Compound & Symmetry & Case & Method & Remark & Result & experimental value \\
\hline
Mg$_{4}$In$_{3}$Ga$_{2}$ & - & (110) slab, slab thickness of about 8 Å, indexed in the ordered cell, In atoms nearest the surface replaced with Al & DFT-PBEsol & - & WF 3.64 eV & - \\
Zn3Sb2O6 & P21/c & - & DFT-PBEsol & doubtful & harmonic mean of the directional hole effective masses 3.071 m_0 & - \\
ordered In$_{0.75}$Al$_{0.25}$As$_{0.5}$Sb$_{0.5}$ & C2, No. 5 & zinc atom occupying an aluminum lattice site (ZnAl), 1/5 substitution & DFT-r2SCAN & - & cell length a 8.770 Å; b lattice parameter 12.44 Å; c lattice constant 6.208 Å; average distance from the dopant site to its 4 nearest neighbors 2.554 Å; ΔV$_{atom}$/V$_{atom}$ -0.245 % & - \\
TiCo2Al5 & I4/mmm & neutral Co-on-Al antisite (12-fold site), 32-atom cell & DFT-r2SCAN & - & DOS within ~0.4 eV of E$_{F}$ 0.490 states/eV per atom; spin polarisation near the Fermi level -1.88 %; net magnetic moment of the simulation cell (spin only) 1.319 μ_B; largest atomic spin magnetic moment 1.870 μ_B & - \\
RhPt$_{2}$ & I4$_{1}$/amd, No. 141 & (001) facet, slab thickness = 11.6 Å & DFT-HSE06 & doubtful: it includes the strain energy of another functional's geometry & E$_{surf}$ 2.45 J/m2 & - \\
MoRu3Al2 & P4/mmm & Ni substituting for Al, 1 in 8 & r2SCAN+rVV10 & doubtful & substitution energy 2.41 eV & - \\
ordered LiBa$_{0.5}$Ca$_{0.5}$P & P$\bar{3}$m1, No. 164 & (11$\bar{2}$0) facet, slab thickness = 4.4 Å & r2SCAN+SOC & - & calculated band gap 1.03 eV & - \\
Sc$_{2}$Ru$_{3}$Al & Cmmm, No. 65 & - & DFT (LDA) & doubtful: it includes the strain energy of another functional's geometry & E$_{form}$ -0.56 eV/atom & - \\
MoNi$_{5}$ & P$\bar{6}$2m, No. 189 & - & r2SCAN+rVV10 & - & E$_{form}$ 0.01 eV/atom & - \\
Ta2TiO6 & P42/mnm & - & r2SCAN+rVV10 & - & DOS within ~0.4 eV of E$_{F}$ 0.392 states/eV per atom; spin polarisation near the Fermi level 42.35 %; largest atomic spin magnetic moment 0.916 μ_B & - \\
Ir & P6$_{3}$/mmc, No. 194 & (0001) facet, slab thickness = 11.1 Å & HISS & doubtful: it includes the strain energy of another functional's geometry & E$_{surf}$ 3.12 J/m2 & - \\
β-MoSi2 & P6222 & Gd substituting for Mo, 1 in 9 & DFT-PBEsol & doubtful & net magnetic moment of the simulation cell (spin only) 7.138 μ_B; largest atomic spin magnetic moment 6.782 μ_B & - \\
Sc$_{6}$As$_{5}$Te & C2/m, No. 12 & - & r2SCAN+D3(BJ) & - & DOS within ~0.4 eV of E$_{F}$ 0.218 states/eV per atom & - \\
Ta$_{2}$O$_{5}$ & Cmmm, No. 65 & sodium atom occupying a tantalum lattice site (NaTa), 1/8 substitution & DFT-PBEsol & - & calculated largest gap near E$_{F}$ 2.043 eV & undoped Ta2O5 (phase not stated): band gap = 4.0 eV (approximate) \\
BaPt$_{4}$Si$_{4}$ & I4/m, No. 87 & (001) facet, slab thickness = 9.2 Å & DFT-r2SCAN & - & E$_{surf}$ 1.09 J/m2 & - \\
Ga$_{2}$AlP$_{3}$ & Cc, No. 9 & (010) facet, slab thickness = 11.6 Å & vdW-DF-cx & - & EA 4.34 eV & - \\
Y$_{2}$RhZn$_{6}$ & P$\bar{3}$m1, No. 164 & (11$\bar{2}$0) facet, slab thickness = 11.1 Å & DFT-HSE06 & doubtful: it includes the strain energy of another functional's geometry & E$_{surf}$ 1.22 J/m2 & - \\
Y$_{2}$PdAuAl$_{4}$ & Amm2, No. 38 & - & r2SCAN-L & - & calculated band gap 0.00 eV & - \\
MoIr$_{3}$Co$_{2}$ & P$\bar{1}$, No. 2 & - & DFT-r2SCAN & - & net magnetic moment μ 0.54 μB/atom & - \\
SrPtGa$_{6}$ & P4/mmm, No. 123 & neutral antisite gallium on the platinum sublattice (GaPt), 32-atom supercell, referenced to the pure elements & AM05 & doubtful: it includes the strain energy of another functional's geometry & defect formation energy 1.78 eV & - \\
2H-SiC & P63mc & Re substituting for Si, 1 in 36 & r2SCAN+D3(BJ)-ATM & - & net magnetic moment of the simulation cell (spin only) 1 μ_B; largest atomic spin magnetic moment 0.522 μ_B & - \\
SrPdZnGa$_{2}$ & I$\bar{4}$m2, No. 119 & (100) facet, slab thickness = 8.7 Å & DFT-HSE06 & doubtful & DOS within ~0.2 eV of E$_{F}$ 0.501 states/eV per atom & - \\
LiSbS & P21/m & - & PET-OMAD-S (machine-learned potential) & - & VRH shear modulus G 15.56 GPa; aggregate Young's modulus Y (VRH) 39.20 GPa; Voigt-Reuss-Hill Poisson ratio ν$_{VRH}$ 0.260; polycrystalline P-wave velocity 3.501 km/s; transverse sound velocity v$_{t}$ of the polycrystalline aggregate 1.994 km/s; Debye temperature from elastic constants 232.9 K & - \\
LaTa$_{2}$Fe$_{3}$ & P4/mmm, No. 123 & (110) facet, slab thickness = 6.4 Å & AM05 & - & WF 3.12 eV & - \\